Calculated properties

r2SCAN meta-GGA gives CoGa2Al6 (P-62m) a formation energy from the elements of -0.12 eV/atom.